First-principles data

wurtzite AlN (P63mc), interstitial B, charge +1, no free-carrier scattering, averaged over directions | r2SCAN + T-matrix and Boltzmann transport (remark: this method missed its lab check on dopants that give free carriers; the defect's scattering is probably a little low) | κ$_{L}$ at room temperature with 1 × 10¹⁷ defects/cm³: 344 W/(m K) | κ$_{lat}$(300 K) at a defect concentration of 1×10¹⁸ cm⁻³: 337 W/(m K) | k$_{L}$ (300 K, defect conc. 1e19 cm⁻³): 288 W/(m K) | κ$_{latt}$(300 K) at a defect concentration of 1×10²⁰ cm⁻³: 162 W/(m K) | lattice thermal conductivity κ$_{L}$ (300 K, 1e21 defects/cm³): 61.4 W/(m K)
ordered Hf$_{0.5}$Zr$_{0.5}$O$_{2}$ (Pc, No. 7), La substituting for Hf (La$_{\mathrm{Hf}}$), polar orthorhombic phase, Hf and Zr in alternate (001) planes, charge +2, spin 3/2, about C1 symmetry, nucleus: Zr with 7 O at 2.03 to 2.28 Å, 7.65 Å from the atom with the most spin | r2SCAN on HSE06 geometries (remark: a lower, rearranged state exists; the defect's images may have set the spin's place) | e²qQ/h (⁹¹Zr): 22.6 MHz | local spin population from Voronoi analysis: 0.007 electrons
subsurface interstitial O under the Ir(111) surface, the most weakly bound atom of an adsorbed layer of 10.3 O atoms/nm² (6 per cell), with the others left on the surface, most stable site 2.15 to 4.3 Å deep | r2SCAN+rVV10 on rescaled rev-vdW-DF2 geometries (remark: the same calculation in rev-vdW-DF2 missed its lab check on pure metals) | relative energy vs. surface O: 3.05 eV
fluorinated bixbyite Y2O3(111), with 9.3 F per nm², surface Y atom (bonded to 3 O and 3 F; 1.0 Å below the surface's top heavy atom; one of 2 alike) | r2SCAN on r2SCAN+rVV10 geometries (remark: one of several forms of this termination) | ground-state q$_{Bader}$(Y): 2.28 e | final-state partial charge on Y from Bader analysis, including the charge of the core hole: 2.62 e | spread of initial-state Y 3d5/2 binding-energy shifts over like sites (maximum minus minimum): 0.09 eV
amorphous InGaZnO4 of low density (5.24 g/cm³), O atom (bonded to 1 In and 2 Zn; 3.00 Å from the defect) at an O vacancy holding one H (charge +1; as H on metal; the missing O was bonded to 2 Ga and 1 Zn; nearest metals Ga at 1.8 Å, Zn at 2.0 Å, Ga at 2.7 Å, Zn at 3.1 Å and Zn at 3.6 Å) | HSE06 on r2SCAN geometries (remark: such values missed their lab check; a learned potential made the glass) | ¹⁷O quadrupolar coupling constant C_Q: 5.02 MHz
RuSi (Pm$\bar{3}$m, No. 221), free-standing (110) slab, 0.21 nm thick,, 1 atomic layer | PBEsol on rescaled r2SCAN geometries (remark: not checked against measurements) | energy per atom relative to the bulk crystal at 0 K: 1.751 eV per atom | excess energy normalized by the nominal surface area at 0 K: 2.34 J/m2
near-interfacial V_O defect with one S atom added, a-Al$_{2}$O$_{3}$ on a-InGaZnO$_{4}$, 0.7 Å into the amorphous InGaZnO4 from interface 2 | HSE (remark: one site in one model) | net spin moment of the cell at charge +4: 0.00 Bohr magnetons | nearest-neighbor distance of the S atom, to O, charge state +4: 1.521 Å | IAO partial charge on S (charge state +4): 1.14 e
TiCp2Me2 adsorbed on bare Cu(111), coverage 1.14 per nm², intact | r2SCAN+rVV10 | Bader net charge on the adsorbed molecule or its fragments: 0.02 e | work function change upon adsorption: -1.53 eV
polar orthorhombic (Pca21) ZrO2 with Gd on 6.25% of the cation sites and compensating vacancies on 1.56% of the O sites, (111) film at +1% biaxial strain, one quasi-random Zr30Gd2O63 cell, lowest unconstrained path found for polarization reversal in 32 formula units | r²SCAN (remark: not checked against measurements) | polarisation switching barrier: 11.2 meV per formula unit
the gas-phase dissociative electron attachment e⁻ + HfF(NMe2) → HfF⁻ + NMe2 | r2SCAN-D4//ωB97X-D3(BJ) (remark: not checked against measurements) | reaction threshold energy from thermochemistry at 0 K: 3.38 eV
*CCHCHCHC → *CCHCHCC + *H over Ru(10$\bar{1}$5) | harmonic transition-state theory on r2SCAN+rVV10//rev-vdW-DF2 (remark: the same calculation in rev-vdW-DF2 missed its lab check on barriers) | log10 k$_{fwd}$ (s⁻¹) at 200 °C: 4.8 | log10 k$_{fwd}$ (s⁻¹) at 300 °C: 6.3 | log10 k$_{fwd}$ (s⁻¹) at 400 °C: 7.4 | log10 of the backward rate constant in site⁻¹ s⁻¹ at 300 °C and unit coverages: 6.1
Ni(iPr-amd)2 adsorbed on Si-terminated NiSi2(111), iPr-amd: N,N'-diisopropylacetamidinate | optB88-vdW//rev-vdW-DF2 (remark: the same calculation in rev-vdW-DF2 missed its lab check) | adsorption energy (negative values indicate binding): -3.40 eV | E$_{f}$ (vs. Ni(s), CH$_{4}$(g), NH$_{3}$(g), H$_{2}$(g)): 11.28 eV
pseudomorphic Cu on Pt(100), 2 monolayers | r2SCAN+rVV10 (remark: the program warned about an electronic state) | work function (WF): 4.58 eV | minimum first-layer–substrate Pt distance: 2.63 Å | Bader charge per atom in the first layer: 0.20 e | absolute Hirshfeld spin moment per atom of the top layer: 0.00 Bohr magnetons | d-band center of the topmost atomic layer (E$_{F}$ = 0): -2.13 eV
B substituting for Si at the coincidence interface of tetragonal WSi2(110) with Si-terminated 3C-SiC(111), one solute atom per 0.71 nm², matched at 4:9 surface cells, rotated by 0.2°, SiC strained by -1.7% and -2.5% | RPBE (remark: the same calculation in r2SCAN missed its lab check; an idealized interface, with no sites tried inside the SiC; includes a transfer of charge that parted faces wouldn't have) | change in ideal work of separation per segregant atom, Rice-Wang thermodynamic model, segregant on the SiC fracture surface (negative if embrittling): 0.13 eV
reaction Ir(CH$_{2}$CHCH$_{2}$)(CO)* → Ir(CO)* + CH$_{2}$CHCH$_{2}$* on Si-terminated IrSi(011) (axes b < a < c) | RPBE//rev-vdW-DF2 | forward activation barrier from the adsorbed reactant: 0.34 eV
wurtzite GaN with Be on 12.5% of the cation sites and Si on 12.5% of the cation sites, stress-free, one quasi-random Ga36Be6Si6N48 cell, single domain | r²SCAN (remark: the same calculation in r2SCAN+rVV10 missed its lab check) | piezoelectric charge constant d33: 1.6 pm/V | piezoelectric charge constant d31: -1.0 pm/V | piezoelectric charge constant d15: -2.1 pm/V | d33,f piezo coefficient of a clamped thin film (c-axis direction): 1.12 pm/V
amorphous In-Zn mixed oxide with a molar In-to-Zn ratio of 1:5, Zn atom (bonded to 5 O; 3.23 Å from the defect) at interstitial H (charge +1; as a hydroxyl; nearest metals Zn at 2.4 Å, Zn at 2.4 Å, Zn at 2.4 Å, Zn at 2.5 Å and Zn at 2.5 Å) | HSE06 on r2SCAN geometries (remark: such values missed their lab check; a learned potential made the glass) | zinc-67 quadrupolar coupling C_Q: 18.2 MHz
reaction of [Bi(H$_{2}$O)$_{8}$]³⁺ with NH$_{3}$ in water to yield [Bi(NH$_{3}$)(H$_{2}$O)$_{7}$]³⁺ and H$_{2}$O | PBE0-D3(BJ)/SMD//B3LYP-D4 with 12 explicit outer waters (remark: the same calculation in ωB97M-V/SMD missed its lab check; the method's mean absolute error on like measurements is 2.2 log units) | base-10 logarithm of the binding constant K at 25 °C: 6.1
gaseous SiH2(NEt2)2⁺, doublet, cation of: bis(diethylamino)silane (BDEAS) | ωB97X-D3(BJ) | charge on the Si atom from Hirshfeld population analysis (HPA): 0.45 e | Hirshfeld charge on each terminal H atom bonded to the central Si: -0.05 e | least positive Hirshfeld charge on one diethylamido ligand: 0.08 e | most positive Hirshfeld charge on one diethylamido ligand: 0.56 e | Hirshfeld ρ$_{s}$(Si): 0.03 | Hirshfeld spin population on each terminal H atom bonded to the central Si: 0
ZnO, Mg-vacancy pair (Mg$_{\mathrm{Zn}}$–Vac$_{\mathrm{Zn}}$), charge 0, spin 1, about C1 symmetry, nucleus: Zn with 4 O at 1.93 to 2.01 Å, 3.97 Å from the atom with the most spin | HSE | quadrupole coupling constant of ⁶⁷Zn: 17.1 MHz | quadrupolar asymmetry parameter η$_{Q}$: 0.09 | local spin population from Voronoi analysis: 0.007 electrons | s-orbital spin population in the atom's PAW sphere: -0.005 electrons | site-projected net spin of p character (PAW sphere): -0.006 electrons | d-orbital spin population in the atom's PAW sphere: 0.018 electrons
the gas-phase reaction BH(NMe2)2 → B(NMe2)2 + H | a collision-limit estimate on PBE0-D3(BJ) (remark: not checked against measurements) | common logarithm of an upper bound on the high-pressure-limit rate constant in s⁻¹ at 200 °C: -29.7 | common logarithm of an upper bound on the high-pressure-limit rate constant in s⁻¹ at 300 °C: -21.5 | common logarithm of an upper bound on the high-pressure-limit rate constant in s⁻¹ at 400 °C: -15.8
rutile TiO$_{2}$ supercell (8 formula units) containing 1 oxygen vacancy and 2 La substituting for Ti, lowest arrangement found, (110) film at -2% biaxial strain, space group P1, the ideal rutile cell's axes a ≤ b | PBEsol on r2SCAN+rVV10 geometries (remark: not checked against measurements; the rutile cell is probably only metastable; the rutile cell is partly reconstructed; for one orientation of the dopants) | average a-axis dynamical effective charge of oxygen: -2.48 e | avg. O Born effective charge (BEC, bb component): -2.52 e | mean cc component of the Born effective charge tensor of O: -2.82 e
F/RhSi(011) with Si termination (MnP-type, b < a < c setting), 1.58 nm² cell | rev-vdW-DF2 (remark: not checked against measurements; the surface itself rearranges; lies above a mixture of thinner and denser layers in rev-vdW-DF2) | integral formation energy per adsorbate at 7.6 nm⁻², referred to gaseous F$_{2}$: -3.77 eV
gas-phase dissociative electron attachment e⁻ + GeF4(OMe2) → GeF4⁻ + Me2O | r2SCAN-D4//ωB97X-D3(BJ) (remark: not checked against measurements) | reaction threshold energy from thermochemistry at 0 K: -1.06 eV